Computed values

monoclinic zirconia (P2$_1$/c), $\mathrm{Ta_{Zr}}$-$\mathrm{N_{O}}$, in its lowest form at each charge | HSE06 (remark: the supercell may bias an open shell's anisotropy; not checked against measurements) | lowest eigenvalue of the elastic dipole tensor in charge state -1, with the Fermi level at the VBM (positive for lattice expansion) -4.5 eV | intermediate principal double-force moment of the defect (elastic dipole, positive = expansive), charge -1, Fermi level at the top of the valence band -2.6 eV | maximum principal elastic dipole, charge -1, E$_F$ − E$_{VBM}$ = 0 (positive for expansion) 2.8 eV
alpha-germanium, $\mathrm{O_{i}}$-$\mathrm{Al_{Ge}}$, in its lowest form at each charge | r2SCAN | lowest eigenvalue of the elastic dipole tensor in charge state -1, with the Fermi level at the VBM (positive for lattice expansion) 3.7 eV | intermediate principal double-force moment of the defect (elastic dipole, positive = expansive), charge -1, Fermi level at the top of the valence band 3.7 eV | maximum principal elastic dipole, charge -1, E$_F$ − E$_{VBM}$ = 0 (positive for expansion) 13.7 eV
α-Al2O3 (R-3c), Ca on Al's site next to Zr on Al's site, in its lowest form at each charge | r2SCAN (remark: not checked against measurements) | lowest principal value of the force dipole tensor at defect charge q = 0 (positive when it dilates the crystal) 27.6 eV | middle principal value of the elastic dipole tensor P$_{ij}$ at q = 0 (positive = expands the crystal) 41.2 eV | elastic dipole tensor, max. principal value (q = 0, > 0 for expansion) 41.2 eV
4H-silicon carbide (P6$_3$mc), $\mathrm{Ti_{Si}}$-$\mathrm{O_{C}}$, in its lowest form at each charge | HSE06 (remark: the spin is unsure; not checked against measurements) | lowest principal value of the force dipole tensor at defect charge q = 0 (positive when it dilates the crystal) 0.4 eV | middle principal value of the elastic dipole tensor P$_{ij}$ at q = 0 (positive = expands the crystal) 2.0 eV | elastic dipole tensor, max. principal value (q = 0, > 0 for expansion) 22.9 eV